{"compound": "Ba2SrCaSe3S", "space_group": "C2/m", "system": "C2/m order with 42% unlike pairs", "method": "SevenNet-l3i5 (machine-learned potential)", "energy relative to the Pm order [meV/atom]": -0.055}
{"compound": "CaLa3Pt2Si2", "space_group": "P-1", "method": "vdW-DF3-opt1", "remark": "doubtful: it includes the strain energy of another functional's geometry", "energy relative to the Pm order [meV/atom]": -0.218}
{"compound": "Al₃GaGe₄Se₄", "space_group": "R3̄m", "method": "HSE06+D3", "energy relative to the Pm order [meV/atom]": -0.798}
{"compound": "ordered GaTe₀.₂₅Se₀.₇₅", "space_group": "R3m", "method": "SCAN+rVV10", "remark": "doubtful: it includes the strain energy of another functional's geometry", "energy relative to the Pm order [meV/atom]": -4.415}
{"compound": "Zr₄Pt₂NiPd", "space_group": "P1", "system": "ordered, space group P1, 67% unlike pairs", "method": "DFT-LDA", "remark": "doubtful: it includes the strain energy of another functional's geometry", "energy relative to the Pm order [meV/atom]": -2.194}
{"compound": "BaSrH₂Br₄", "space_group": "P1", "system": "ordered, space group P1, 58% unlike pairs", "method": "rMS-RPBEl", "remark": "doubtful: it includes the strain energy of another functional's geometry", "energy relative to the Pm order [meV/atom]": 3.944}
{"compound": "ordered Hf₀.₇₅Zr₀.₂₅O₂", "space_group": "Cc", "method": "DFT-LDA", "remark": "doubtful: it includes the strain energy of another functional's geometry", "energy relative to the Pm order [meV/atom]": 0.194}
{"compound": "NaLa₂TlSe₃S", "space_group": "P1", "method": "hybrid DFT (HSE06)", "energy relative to the Pm order [meV/atom]": 3.799}
{"compound": "MgZnO2", "space_group": "Pna21", "method": "rigid-ion Morse (force field)", "energy relative to the Pm order [meV/atom]": -0.618}
{"compound": "MnFe5CoGe", "space_group": "P2/m", "system": "P2/m order with 29% unlike pairs", "method": "hybrid DFT (HSE06)", "remark": "doubtful: it includes the strain energy of another functional's geometry", "energy relative to the Pm order [meV/atom]": 52.06}
{"compound": "AlInGa₂PSb₃", "space_group": "P1", "system": "ordered, space group P1, 83% unlike pairs", "method": "DFT (r2SCAN)", "energy relative to the Pm order [meV/atom]": -4.452}
{"compound": "Ba₂Pd₂SeS₃", "space_group": "Ima2", "method": "HSE12", "remark": "doubtful: it includes the strain energy of another functional's geometry", "energy relative to the Pm order [meV/atom]": -1.545}
{"compound": "PdPtNi2Si4", "space_group": "P1", "system": "P1 order with 67% unlike pairs", "method": "BEEF-vdW", "remark": "doubtful: it includes the strain energy of another functional's geometry", "energy relative to the Pm order [meV/atom]": -1.962}
{"compound": "HfWO5", "space_group": "C2/m", "system": "Cm order with 71% unlike pairs", "method": "DFT (PBEsol)", "energy relative to the Pm order [meV/atom]": -39.01}
{"compound": "Co2Cu2In2BiSb", "space_group": "P1", "system": "P1 order with 50% unlike pairs", "method": "optPBE-vdW", "remark": "doubtful: it includes the strain energy of another functional's geometry", "energy relative to the Pm order [meV/atom]": -3.311}
{"compound": "ordered HgSe₀.₇₅S₀.₂₅", "space_group": "Cc", "method": "r2SCAN+D4", "remark": "doubtful: it includes the strain energy of another functional's geometry", "energy relative to the Pm order [meV/atom]": -0.060}
{"compound": "CsTlIn2ICl3", "space_group": "P1", "system": "P1 order with 45% unlike pairs", "method": "hybrid DFT (HSE06)", "energy relative to the Pm order [meV/atom]": -14.87}
{"compound": "Au₂InSb", "space_group": "P2₁/m", "system": "ordered, space group P21/m, 60% unlike pairs", "method": "DFT (r2SCAN)", "remark": "doubtful", "energy relative to the Pm order [meV/atom]": 5.064}
{"compound": "Fe₂S₃N", "space_group": "C2/m", "system": "ordered, space group C2/m, 50% unlike pairs", "method": "HSE12s", "remark": "doubtful: it includes the strain energy of another functional's geometry", "energy relative to the Pm order [meV/atom]": 131.9}
{"compound": "TlInSn₂Bi₂", "space_group": "Pc", "method": "hybrid DFT (HSE06)", "remark": "doubtful: it includes the strain energy of another functional's geometry", "energy relative to the Pm order [meV/atom]": -0.661}
{"compound": "Sc₃RhGaAl₂SnGe", "space_group": "Ima2", "method": "hybrid DFT (HSE06)", "remark": "doubtful: it includes the strain energy of another functional's geometry", "energy relative to the Pm order [meV/atom]": 1.877}
{"compound": "PdPt₃Si₄", "space_group": "P1̄", "method": "hybrid DFT (HSE06)", "remark": "doubtful: it includes the strain energy of another functional's geometry", "energy relative to the Pm order [meV/atom]": -3.510}
{"compound": "Fe₄Co₄SiGe₃", "space_group": "P1̄", "method": "hybrid DFT (HSE06)", "remark": "doubtful: it includes the strain energy of another functional's geometry", "energy relative to the Pm order [meV/atom]": -8.365}
{"compound": "Ti₃MoCo₂Si₂Ge", "space_group": "Amm2", "method": "HSE12", "remark": "doubtful: it includes the strain energy of another functional's geometry", "energy relative to the Pm order [meV/atom]": 51.10}